Relaxed structures from a DFT study of randomly placed Nb atoms on Rh sites in Rh (Fm-3m); 12.0 per 100 lattice sites

They can include metastable forms, forms that only their symmetry keeps from distorting, and reference structures, such as a clean host or a free molecule. Many lattices were held, and may come from another functional. Learned potentials proposed many of the starting structures, and made any amorphous part.

A periodic cell (25 Nb and 183 Rh atoms), relaxed in PBEsol with the lattice free:
208
Lattice="3.8194 -9.5577 9.5467 3.8178 -7.6464 -11.4555 13.363 5.7337 0.001" pbc="T T T"
Rh 3.838 -7.631 -11.446
Rh 5.704 -7.621 -9.557
Rh 9.573 -3.795 -9.57
Rh 15.219 -1.941 -9.58
Nb 7.716 -5.826 -9.548
Rh 11.448 -5.731 -9.539
Rh 13.329 -3.814 -9.53
Rh 17.115 -3.837 -9.549
Nb 5.725 -9.567 -7.816
Rh 15.26 0.049 -7.662
Rh 9.526 -9.567 -7.613
Rh 7.641 -7.693 -7.613
Rh 11.454 -7.673 -7.64
Rh 3.789 -7.648 -7.645
Rh 17.187 -5.75 -7.628
Rh 5.739 -5.734 -7.643
Rh 9.572 -5.747 -7.64
Rh 13.376 -5.73 -7.62
Nb 11.458 -3.918 -7.568
Rh 7.64 -3.838 -7.629
Rh 15.28 -3.846 -7.606
Rh 13.357 -1.92 -7.65
Rh 11.451 -9.533 -5.76
Rh 9.564 -7.661 -5.751
Rh 7.641 -5.736 -5.777
Rh 5.699 -3.843 -5.761
Rh 17.151 -3.835 -5.753
Rh 13.382 -0.002 -5.764
Nb 5.739 -11.529 -5.656
Rh 9.543 -11.471 -5.721
Rh 7.613 -9.592 -5.706
Nb 5.71 -7.703 -5.729
Rh 13.343 -7.639 -5.722
Rh 17.145 -7.63 -5.716
Rh 3.796 -5.751 -5.73
Rh 11.456 -5.768 -5.718
Rh 15.257 -5.776 -5.73
Rh 9.578 -3.815 -5.731
Rh 13.43 -3.848 -5.749
Rh 7.615 -1.911 -5.7
Rh 11.485 -1.938 -5.734
Rh 15.279 -1.868 -5.743
Rh 11.449 -11.426 -3.857
Rh 7.691 -7.647 -3.862
Rh 15.253 -7.629 -3.853
Rh 9.546 -5.753 -3.851
Rh 13.382 -1.932 -3.861
Rh 7.641 -0.009 -3.883
Rh 9.559 -13.36 -3.803
Rh 7.665 -11.476 -3.808
Rh 15.256 -11.438 -3.825
Rh 5.688 -9.553 -3.812
Rh 13.361 -9.556 -3.83
Rh 9.576 -9.547 -3.834
Rh 17.155 -9.527 -3.809
Rh 11.461 -7.668 -3.784
Rh 3.793 -7.65 -3.797
Rh 19.082 -7.645 -3.82
Nb 5.74 -5.739 -3.834
Rh 13.356 -5.742 -3.818
Rh 17.166 -5.749 -3.825
Rh 3.841 -3.803 -3.836
Rh 7.61 -3.811 -3.825
Rh 11.476 -3.82 -3.842
Rh 15.264 -3.837 -3.786
Rh 5.699 -1.901 -3.836
Rh 9.578 -1.934 -3.8
Rh 11.516 -0.022 -3.835
Rh 15.26 -0.016 -3.815
Rh 13.399 1.895 -3.817
Nb 15.277 -13.473 -1.992
Nb 9.606 -3.963 -1.977
Nb 7.54 -1.812 -1.974
Nb 9.656 0.124 -1.99
Rh 9.528 -15.237 -1.882
Rh 11.439 -13.397 -1.876
Rh 7.63 -13.329 -1.912
Rh 5.713 -11.467 -1.895
Rh 17.124 -11.463 -1.939
Rh 9.618 -11.436 -1.921
Rh 13.349 -11.435 -1.89
Nb 19.101 -9.574 -1.888
Nb 7.649 -9.542 -1.912
Rh 11.423 -9.544 -1.895
Rh 15.271 -9.494 -1.899
Rh 9.572 -7.663 -1.887
Rh 13.377 -7.673 -1.913
Rh 5.722 -7.631 -1.911
Rh 17.165 -7.628 -1.893
Rh 7.63 -5.772 -1.884
Rh 3.776 -5.722 -1.922
Rh 11.492 -5.735 -1.91
Nb 15.237 -5.724 -1.898
Rh 1.901 -3.838 -1.904
Rh 13.358 -3.846 -1.912
Rh 17.182 -3.825 -1.918
Rh 15.23 -1.973 -1.876
Rh 3.792 -1.944 -1.919
Rh 11.422 -1.897 -1.9
Rh 5.666 -0.009 -1.876
Rh 13.405 0.002 -1.893
Rh 11.499 1.919 -1.915
Rh 13.412 3.832 -1.893
Nb 5.639 -3.856 -1.822
Rh 7.637 -15.298 0.015
Nb 9.497 -13.27 0.001
Rh 7.629 -11.46 -0.001
Rh 11.488 -11.462 0
Nb 15.273 -11.293 -0.005
Rh 9.525 -9.557 0.005
Rh 5.697 -9.548 0.006
Rh 13.35 -9.515 0.027
Rh 17.21 -9.525 0.001
Nb 3.813 -7.639 0.024
Rh 7.622 -7.641 0.01
Rh 11.439 -7.618 0.023
Rh 15.244 -7.636 -0.006
Rh 19.126 -7.614 0.001
Rh 5.731 -5.752 0.023
Rh 13.358 -5.757 -0.001
Rh 9.562 -5.735 0.034
Rh 17.184 -5.734 0.011
Rh 3.787 -3.838 0.034
Rh 7.706 -3.794 -0.037
Rh 11.47 -3.834 0.016
Rh 15.246 -3.831 0.043
Rh 5.759 -1.958 0.002
Rh 1.926 -1.93 0.004
Rh 13.363 -1.925 0.008
Rh 7.655 -0.072 -0.007
Rh 15.251 -0.059 -0.003
Rh 3.801 -0.017 0.013
Rh 11.496 -0.016 0.012
Rh 5.696 1.915 -0.047
Rh 13.378 1.935 0.016
Nb 11.444 3.824 -0.002
Rh 9.564 1.867 0.061
Nb 9.63 -1.919 0.191
Rh 7.627 -13.389 1.934
Rh 9.556 -11.461 1.892
Rh 13.344 -11.496 1.901
Rh 5.742 -11.43 1.937
Rh 11.466 -9.551 1.921
Rh 7.656 -9.547 1.885
Rh 5.701 -7.669 1.912
Rh 9.538 -7.658 1.937
Rh 13.386 -7.642 1.907
Rh 17.191 -7.63 1.887
Rh 3.815 -5.711 1.903
Rh 7.623 -5.73 1.919
Rh 11.43 -5.725 1.948
Rh 15.296 -5.743 1.888
Rh 1.878 -3.85 1.932
Rh 5.728 -3.825 1.907
Rh 9.551 -3.833 1.923
Rh 13.358 -3.836 1.92
Rh 17.175 -3.825 1.919
Rh 3.83 -1.921 1.92
Rh 7.644 -1.943 1.914
Rh 11.513 -1.899 1.928
Rh 15.269 -1.908 1.924
Rh 5.738 -0.011 1.913
Rh 9.549 0.005 1.932
Rh 13.387 0.013 1.921
Rh 11.451 1.882 1.92
Rh 15.282 -9.56 1.957
Rh 7.613 -11.459 3.79
Rh 5.722 -9.569 3.797
Nb 13.375 -9.567 3.798
Rh 9.545 -9.517 3.791
Rh 3.835 -7.626 3.808
Rh 7.631 -7.647 3.814
Rh 11.441 -7.588 3.782
Rh 15.29 -7.614 3.837
Nb 19.061 -7.644 3.801
Rh 5.747 -5.746 3.798
Rh 13.374 -5.701 3.796
Rh 17.184 -5.742 3.822
Rh 3.817 -3.805 3.85
Rh 7.622 -3.837 3.804
Rh 11.464 -3.833 3.835
Rh 15.26 -3.784 3.794
Rh 9.533 -1.92 3.815
Rh 11.46 -0.066 3.84
Rh 15.278 0.011 3.824
Rh 9.534 -5.745 3.867
Rh 13.372 -1.898 3.871
Rh 5.716 -11.467 5.728
Rh 7.596 -9.574 5.735
Rh 5.761 -7.667 5.713
Nb 9.417 -7.733 5.719
Rh 13.366 -7.649 5.686
Rh 3.874 -5.727 5.711
Rh 7.628 -5.698 5.71
Rh 15.306 -5.749 5.702
Rh 9.53 -3.823 5.718
Nb 17.186 -3.811 5.727
Nb 13.474 -3.731 5.747
Rh 11.414 -1.946 5.692
Rh 15.296 -1.865 5.735
Nb 11.435 -5.735 5.763
Rh 11.438 -7.697 7.622
Rh 3.841 -7.61 7.631
Rh 13.39 -5.759 7.632
Rh 9.51 -5.698 7.607
Rh 15.313 -3.817 7.632
Rh 5.705 -9.531 7.661
Rh 7.594 -7.612 7.66

A periodic cell (25 Nb and 183 Rh atoms), relaxed in PBEsol with the lattice free:
208
Lattice="3.8222 -7.6394 -11.4521 -11.4665 3.8209 -7.6353 7.6419 11.4572 -3.8169" pbc="T T T"
Rh -1.921 3.835 -21.003
Rh -0.014 5.773 -21.034
Rh -5.725 -1.902 -19.103
Rh -3.814 0.019 -19.085
Rh -1.953 1.912 -19.12
Rh -3.814 3.822 -19.126
Rh -0.009 3.821 -19.087
Rh -1.886 5.704 -19.084
Rh 1.904 5.737 -19.087
Rh 0.001 7.645 -19.077
Nb -0.14 1.92 -17.294
Rh -5.737 -3.819 -17.173
Rh -7.637 -1.94 -17.166
Rh -3.881 -1.888 -17.221
Rh -5.707 0.012 -17.187
Rh -1.925 -0.016 -17.174
Rh -3.805 1.91 -17.152
Rh 3.801 1.936 -17.183
Rh 1.847 3.749 -17.166
Rh -1.938 3.822 -17.162
Rh 5.715 3.873 -17.173
Rh 0.009 5.722 -17.195
Nb 3.805 5.722 -17.175
Rh -3.839 5.762 -17.166
Rh -1.917 7.64 -17.209
Rh 1.924 7.641 -17.161
Rh -0.009 9.56 -17.175
Rh -1.948 -5.705 -15.285
Rh -3.815 -3.801 -15.258
Rh -5.729 -1.913 -15.265
Rh -1.937 -1.905 -15.272
Rh 1.889 -1.927 -15.286
Rh -7.604 0.006 -15.296
Rh -3.825 -0.023 -15.25
Rh 0.01 0.036 -15.338
Rh 3.874 0.023 -15.273
Rh -5.724 1.909 -15.265
Rh -1.936 1.914 -15.296
Rh 5.733 1.898 -15.301
Rh -3.83 3.825 -15.262
Rh 3.85 3.83 -15.269
Rh 7.649 3.823 -15.28
Rh -5.699 5.717 -15.254
Rh 1.898 5.746 -15.314
Rh -1.952 5.759 -15.275
Rh 5.768 5.76 -15.255
Rh 0.013 7.611 -15.277
Rh -3.824 7.691 -15.257
Rh 3.836 7.683 -15.289
Rh -1.888 9.528 -15.266
Rh 1.906 9.536 -15.273
Rh -0.021 -3.813 -15.226
Nb -0.102 3.976 -15.175
Nb 2.022 1.927 -15.13
Rh -1.911 -3.826 -13.37
Rh 1.902 -3.844 -13.362
Rh -3.822 -1.923 -13.389
Nb 0.008 -1.902 -13.36
Nb 3.821 -1.92 -13.362
Rh -9.507 0.015 -13.361
Rh -5.744 -0.003 -13.379
Rh -1.932 0.007 -13.368
Rh 1.916 -0.032 -13.366
Rh -7.636 1.908 -13.379
Rh -3.884 1.913 -13.365
Rh -0.022 1.884 -13.448
Rh 7.642 1.907 -13.367
Rh -5.723 3.825 -13.365
Rh -1.98 3.785 -13.351
Rh 5.775 3.803 -13.364
Rh 1.931 3.867 -13.382
Rh 3.855 5.727 -13.426
Rh -3.847 5.774 -13.403
Rh -1.916 7.642 -13.371
Rh -5.734 7.664 -13.366
Rh 5.723 7.67 -13.359
Rh -0.031 9.53 -13.383
Rh -0.027 -5.738 -13.344
Rh 5.719 -0.038 -13.302
Rh 3.901 1.886 -13.32
Nb 9.478 3.827 -13.282
Rh -0.053 5.764 -13.312
Rh 7.638 5.757 -13.318
Nb 1.904 7.637 -13.337
Rh 3.778 9.526 -13.344
Rh -3.806 9.554 -13.349
Rh -1.921 11.474 -13.347
Nb 1.987 1.9 -11.566
Rh 3.832 -3.837 -11.484
Rh -1.934 -1.896 -11.471
Rh -3.837 -0.025 -11.476
Rh -0.02 0.023 -11.477
Rh -5.734 1.88 -11.46
Rh -1.954 1.896 -11.466
Rh -7.595 3.834 -11.48
Rh -0.012 3.781 -11.495
Rh -5.733 5.741 -11.459
Rh -1.974 5.742 -11.473
Nb 5.662 5.666 -11.461
Rh 3.821 7.66 -11.477
Rh 1.858 9.575 -11.485
Rh 1.917 -5.722 -11.419
Rh -0.021 -3.789 -11.442
Rh 1.918 -1.939 -11.428
Rh 5.768 -1.93 -11.426
Rh -7.627 -0.038 -11.43
Rh 3.85 -0.019 -11.41
Rh -9.532 1.921 -11.446
Rh 5.77 1.905 -11.407
Rh -3.853 3.819 -11.448
Rh 3.852 3.833 -11.446
Rh 7.644 3.78 -11.443
Rh 1.942 5.72 -11.395
Rh 9.579 5.739 -11.44
Rh -3.835 7.627 -11.427
Rh -0.034 7.679 -11.396
Nb 7.713 7.73 -11.426
Rh -5.706 9.557 -11.426
Rh -1.92 9.567 -11.435
Rh 0.024 11.439 -11.441
Rh -3.841 11.463 -11.447
Rh -1.892 13.316 -11.42
Nb -0.076 5.699 -9.654
Rh 1.93 -3.826 -9.552
Rh -5.738 0.011 -9.575
Rh 1.909 -0.015 -9.582
Nb -0.087 1.847 -9.562
Rh -7.645 1.903 -9.576
Nb -3.83 1.883 -9.553
Rh -9.517 3.791 -9.556
Rh -5.738 3.837 -9.565
Rh -1.914 3.821 -9.587
Rh -3.85 5.747 -9.574
Rh 7.65 5.703 -9.577
Nb 2.002 7.714 -9.564
Rh -0.013 9.529 -9.558
Rh 3.815 9.574 -9.556
Rh 0 -1.911 -9.532
Rh 3.883 -1.928 -9.538
Rh -1.926 -0.027 -9.542
Rh 5.759 0 -9.541
Rh 3.838 1.912 -9.524
Rh 1.895 3.776 -9.514
Rh 5.726 3.792 -9.519
Rh -7.612 5.74 -9.543
Rh 3.842 5.717 -9.5
Rh -5.751 7.613 -9.532
Rh -1.952 7.648 -9.529
Rh 5.724 7.636 -9.523
Rh -3.838 9.58 -9.533
Rh -1.889 11.47 -9.521
Rh 1.882 11.473 -9.513
Rh -0.023 13.362 -9.5
Rh 1.963 -1.932 -7.662
Rh 0.014 0.004 -7.658
Rh -1.923 1.924 -7.677
Nb -11.369 3.808 -7.707
Rh -3.849 3.82 -7.651
Rh -1.938 5.687 -7.665
Rh 1.881 5.726 -7.654
Rh 0.04 7.64 -7.679
Nb 7.765 7.573 -7.732
Nb 5.648 9.68 -7.684
Rh -1.915 -1.893 -7.622
Rh -3.847 -0.015 -7.63
Nb 3.857 0 -7.638
Rh -5.754 1.871 -7.642
Rh 1.907 1.909 -7.622
Nb -7.653 3.811 -7.628
Rh 3.795 3.788 -7.644
Rh -5.73 5.725 -7.612
Rh 5.741 5.739 -7.62
Rh -3.828 7.655 -7.629
Rh 3.862 7.657 -7.596
Rh -1.921 9.53 -7.615
Rh 1.933 9.56 -7.639
Rh -0.016 11.426 -7.611
Rh 3.777 11.49 -7.628
Nb 0.002 3.826 -7.442
Rh -1.87 0.035 -5.751
Nb -1.835 7.502 -5.799
Rh 7.633 9.482 -5.771
Rh 0.036 -1.904 -5.682
Rh 1.915 -0.018 -5.714
Nb -3.845 1.912 -5.746
Rh 0.004 1.873 -5.716
Rh 3.881 1.919 -5.705
Rh -5.774 3.822 -5.723
Rh -1.961 3.839 -5.71
Rh 1.964 3.765 -5.687
Rh -3.871 5.747 -5.708
Rh 0.086 5.75 -5.712
Rh 3.845 5.7 -5.746
Rh 1.934 7.65 -5.74
Rh 3.833 9.536 -5.689
Rh 5.713 11.476 -5.708
Nb 5.669 7.574 -5.588
Rh -0.006 3.83 -3.852
Rh -0.022 -0.001 -3.759
Rh -1.908 1.905 -3.807
Nb 1.936 1.909 -3.826
Rh 3.862 3.847 -3.783
Rh 1.938 5.698 -3.815
Rh 3.776 7.628 -3.804
Rh 5.732 9.585 -3.8
Rh 0.023 1.93 -1.893
Rh 1.933 3.815 -1.905
Rh 3.797 5.727 -1.928

A periodic cell (25 Nb and 183 Rh atoms), relaxed in PBEsol with the lattice free:
208
Lattice="0.007 7.6407 11.4577 -0.0046 -11.4634 7.6399 15.2824 0.0086 0.0037" pbc="T T T"
Rh 3.848 -0.022 0.044
Rh 3.858 -1.905 1.882
Nb 7.588 -1.831 1.915
Nb 11.504 -1.819 1.894
Rh 15.255 -1.83 1.903
Rh 1.894 -0.016 1.912
Rh 5.779 -0.003 1.924
Rh 9.561 0.02 1.907
Rh 13.332 0.015 1.934
Nb 0.055 -3.749 3.62
Rh 5.741 -5.71 3.815
Rh 3.811 -3.824 3.787
Rh 7.668 -3.783 3.821
Rh 11.468 -3.794 3.82
Rh 1.924 -1.93 3.785
Rh 5.722 -1.906 3.842
Rh 9.539 -1.886 3.802
Rh 0.014 -0.019 3.826
Rh 3.856 0.001 3.798
Rh 7.637 0.048 3.8
Rh 11.435 0.033 3.844
Rh 1.914 1.891 3.842
Rh 5.775 1.907 3.827
Rh 9.547 1.923 3.838
Rh 13.335 1.907 3.822
Rh 9.537 -5.731 3.882
Rh 13.391 -1.902 3.865
Rh 1.85 -7.66 5.73
Rh 9.555 -7.673 5.749
Rh 5.778 -7.624 5.732
Rh 13.34 -7.637 5.746
Rh 11.464 -5.756 5.743
Rh 3.817 -5.743 5.718
Rh 7.624 -5.748 5.741
Rh 13.401 -3.86 5.695
Rh 1.927 -3.763 5.708
Rh 5.681 -3.814 5.718
Rh 9.563 -3.82 5.712
Rh 3.825 -1.886 5.743
Rh 7.648 -1.886 5.705
Rh 11.468 -1.876 5.716
Rh 1.947 -0.032 5.704
Rh 5.739 0.002 5.739
Rh 9.549 0.031 5.733
Rh 13.355 0.04 5.721
Rh 3.847 1.944 5.728
Rh 15.267 1.906 5.703
Rh 1.889 3.778 5.734
Rh 5.772 3.823 5.734
Nb 0.092 -5.67 5.764
Nb 15.258 -1.836 5.827
Rh 7.645 1.91 5.773
Rh 11.424 1.949 5.766
Rh 9.554 3.835 5.76
Rh 13.363 3.82 5.75
Nb 7.625 -3.734 7.521
Rh 0.02 -11.432 7.62
Rh 7.623 -11.442 7.632
Rh 5.734 -9.564 7.617
Rh 1.932 -9.543 7.632
Rh 9.545 -9.547 7.644
Rh 3.821 -7.64 7.598
Rh 9.512 -5.752 7.624
Rh 13.369 -5.733 7.592
Rh 11.428 -3.794 7.628
Rh 1.949 -1.878 7.614
Rh 5.727 -1.902 7.602
Rh 9.545 -1.902 7.616
Rh 13.354 -1.937 7.65
Rh 3.842 0.035 7.629
Rh 7.661 -0.02 7.638
Nb 11.474 0.042 7.642
Nb 1.912 1.828 7.571
Rh 5.747 1.904 7.64
Rh 9.539 1.936 7.634
Rh 13.379 1.969 7.617
Rh 0.039 3.791 7.648
Rh 7.614 3.82 7.646
Nb 3.936 3.91 7.64
Rh 13.33 -9.598 7.656
Nb 15.174 -7.761 7.657
Rh 7.651 -7.643 7.684
Rh 11.476 -7.648 7.665
Rh 1.903 -5.743 7.67
Rh 5.763 -5.722 7.654
Rh 0.018 -3.843 7.654
Rh 3.857 -3.793 7.679
Rh 15.254 0.041 7.671
Rh 11.456 3.834 7.651
Rh 7.608 -9.54 9.543
Nb 5.633 -7.734 9.545
Rh 1.877 -3.832 9.521
Rh 9.534 -3.817 9.532
Rh 13.369 -3.813 9.537
Rh 0.02 -1.89 9.547
Rh 5.754 0.018 9.534
Rh 9.538 -0.008 9.521
Rh 13.345 0.008 9.532
Rh 3.822 1.916 9.527
Rh 7.653 1.912 9.531
Rh 11.465 1.916 9.539
Rh 1.928 3.839 9.502
Rh 5.754 3.805 9.547
Rh 13.358 3.829 9.545
Rh 0.028 5.715 9.526
Rh 7.637 5.732 9.549
Rh 3.838 5.764 9.539
Rh 3.819 -9.585 9.559
Rh 11.485 -9.553 9.565
Rh 0.04 -9.531 9.551
Nb 2.038 -7.703 9.569
Rh 9.549 -7.666 9.555
Rh 13.367 -7.666 9.582
Rh 15.274 -5.79 9.569
Rh 3.835 -5.674 9.57
Nb 7.739 -5.737 9.618
Nb 11.439 -5.736 9.555
Rh 5.79 -3.814 9.56
Rh 11.439 -1.967 9.569
Nb 3.847 -1.923 9.578
Rh 7.606 -1.879 9.555
Rh 1.905 0.023 9.574
Rh 9.542 3.826 9.559
Rh 11.442 5.741 9.555
Nb 15.195 1.956 9.675
Rh 5.73 -5.749 11.445
Nb 13.327 -1.915 11.447
Rh 11.459 0.024 11.419
Rh 9.511 1.915 11.403
Rh 1.983 1.966 11.421
Rh 3.87 3.839 11.389
Rh 5.753 5.73 11.44
Rh 13.372 5.77 11.425
Rh 7.666 -7.65 11.451
Rh 3.809 -7.634 11.512
Rh 11.431 -7.639 11.451
Rh 15.271 -7.627 11.459
Rh 13.391 -5.76 11.462
Rh 9.548 -5.737 11.499
Rh 11.468 -3.86 11.539
Rh 3.854 -3.808 11.468
Rh 7.612 -3.799 11.479
Rh 15.269 -3.798 11.456
Rh 1.902 -1.963 11.48
Rh 5.767 -1.875 11.465
Nb 9.563 -1.897 11.465
Rh 0.023 -0.047 11.451
Rh 3.846 0.004 11.474
Rh 7.638 0.024 11.47
Rh 5.729 1.926 11.478
Rh 13.369 1.926 11.473
Rh 7.673 3.835 11.488
Rh 11.417 3.834 11.485
Rh 15.281 3.862 11.478
Rh 9.547 5.743 11.477
Rh 1.926 5.752 11.47
Nb 1.913 -5.625 11.565
Nb 1.849 0.015 13.274
Rh 15.28 1.927 13.339
Rh 1.985 3.792 13.332
Rh 13.355 3.845 13.34
Rh 3.839 -5.724 13.405
Rh 7.616 -5.723 13.382
Rh 11.481 -5.743 13.4
Rh 15.274 -5.721 13.387
Rh 13.34 -3.85 13.355
Rh 1.92 -3.805 13.395
Rh 5.768 -3.808 13.372
Rh 9.539 -3.84 13.38
Rh 15.262 -1.966 13.421
Rh 3.824 -1.895 13.369
Rh 7.661 -1.889 13.41
Rh 11.452 -1.865 13.385
Rh 5.706 -0.028 13.372
Rh 9.53 0.01 13.368
Rh 13.406 -0.029 13.369
Rh 3.844 1.875 13.386
Rh 7.614 1.903 13.369
Rh 11.433 1.89 13.356
Nb 9.54 3.647 13.375
Rh 5.757 3.848 13.369
Nb 13.223 1.837 15.225
Rh 9.538 -5.75 15.301
Rh 1.887 -5.736 15.256
Rh 5.782 -5.71 15.295
Rh 13.333 -5.739 15.327
Rh 3.822 -3.81 15.276
Rh 7.693 -3.822 15.287
Nb 11.464 -3.818 15.295
Rh 15.232 -3.838 15.275
Rh 1.933 -1.876 15.288
Rh 5.726 -1.931 15.287
Rh 9.499 -1.93 15.281
Rh 13.39 -1.911 15.28
Rh 0.013 0.023 15.304
Rh 7.624 0.006 15.27
Rh 11.418 -0.038 15.269
Rh 1.937 1.929 15.262
Nb 3.922 -0.004 15.366
Nb 1.912 -3.846 17.177
Rh 5.741 -3.839 17.174
Rh 9.543 -3.812 17.188
Rh 13.371 -3.818 17.198
Rh 3.872 -1.959 17.205
Rh 7.64 -1.909 17.158
Rh 11.44 -1.92 17.155
Rh 15.259 -1.916 17.155
Rh 11.419 -3.83 19.077
